Calculated properties

| Crystal | Space group | System | Theory | Remark | top zone-centre optical mode [cm⁻¹] |
|---|---|---|---|---|---|
| Al3PAsSb | P3m1 | - | DFT (r2SCAN) | without LO-TO splitting | 433 |
| CuAu-I ordered InGaAs2 | P-4m2 | -0.75% biaxial strain in the (001) plane | revPBE | without LO-TO splitting | 228 |